Formula, Symmetry, Case, Theory, Remark, Surface energy [J/m²]
rhombohedral Fe8 Ga1, "R-3, No. 148", (3-2-12)-oriented surface, r2SCAN, -, 2.50
triclinic Ge8 H1 N31 Sr32, "P1, No. 1", (1-10)-oriented surface, r2SCAN, may be polar, 0.86
NiCo3Ge6Te6, R-3, (0001) surface, r2SCAN, -, 0.69
Bi5Ti2Ta15Nb2O54, P1, (101) surface, r2SCAN, -, 0.97
Y2GaSn, P21/m, (10-1) surface, r2SCAN, -, 0.88
rhombohedral Cu3 Ir3 Ru1 Te16 Zn1, "R-3, No. 148", (11-20)-oriented surface, r2SCAN+rVV10, perhaps lowered by a distortion, 0.69
cubic Hg1 La1 Pt4, "F-43m, No. 216", (311)-oriented surface, LDA, -, 1.78
monoclinic C2 Hf2 Nb1, "C2/c, No. 15", (11-1)-oriented surface, r2SCAN, -, 2.42
orthorhombic Ba1 F1 Hg1 K1 S2, "Pmmn, No. 59", (001)-oriented surface, r2SCAN+rVV10, -, 0.25
NiPtSi2, Pmn21, "(001) surface, no spin", r2SCAN, -, 1.57
ErPt2, Fd-3m, (211) surface, r2SCAN, -, 1.71
tetragonal In2 Mg1 Se4, "I-4, No. 82", (101)-oriented surface, r2SCAN+rVV10, may be polar, 0.61
orthorhombic F7 In2 Tl1, "Imm2, No. 44", (010)-oriented surface, r2SCAN+rVV10, -, 0.62
cubic Ba1 Ga1 O6 Sr1 Ta1, "F-43m, No. 216", (100)-oriented surface, r2SCAN, -, 1.26
scheelite-type LuVO4, -, (114)-oriented surface, r2SCAN, -, 1.02
trigonal Ge7 Nb10, "P-31m, No. 162", (2-1-12)-oriented surface, r2SCAN, -, 1.83
triclinic As2 Ge5 Pt1, "P-1, No. 2", (-111)-oriented surface, r2SCAN+rVV10, -, 1.03
triclinic Ag8 Be1 Ca3 O48 V16, "P1, No. 1", (001)-oriented surface, r2SCAN, perhaps lowered by a distortion, 0.55
orthorhombic As2 O7 Pb2, "Imma, No. 74", (211)-oriented surface, r2SCAN, -, 0.07
monoclinic Cs3 N4 O4 Sc6, "P21/m, No. 11", (001)-oriented surface, r2SCAN+rVV10, -, 0.07
tetragonal O8 Sn6 Ti1, "I-4, No. 82", (112)-oriented surface, r2SCAN+rVV10, -, 0.52
cubic Al1 Co16 Ge12 Nb16 Si3, "I-43m, No. 217", "(110)-oriented surface, NSP calculation", r2SCAN, -, 2.61
La5Sc3O12, P-1, (121) surface, r2SCAN, -, 1.05
monoclinic As1 Ga1 Ge4 Ta3, "C2, No. 5", (13-1)-oriented surface, r2SCAN, -, 1.43
tetragonal Ru1 Sn4 Sr1, "I4/mcm, No. 140", (001)-oriented surface, r2SCAN, -, 0.63
orthorhombic Cl4 Cs2 Ge1, "Pnma, No. 62", (110)-oriented surface, r2SCAN+rVV10, -, 0.24
monoclinic Ca1 Ga1 O6 Sc1 Si1, "P21/c, No. 14", (110)-oriented surface, r2SCAN, -, 1.02
RhPdIn2, Fm-3m, (110) surface, r2SCAN, -, 0.97
SrNi2Al3, Cmcm, "(530) surface, no spin", r2SCAN, -, 1.31
monoclinic Ga3 Na1 S12 Y14, "Cm, No. 8", (010)-oriented surface, r2SCAN, -, 0.75
trigonal Cd3 F12 Pm2, "P-3, No. 147", (10-10)-oriented surface, r2SCAN+rVV10, -, 0.85
orthorhombic As6 Bi1 Ga9 Ge2, "Imm2, No. 44", (192)-oriented surface, r2SCAN, -, 0.66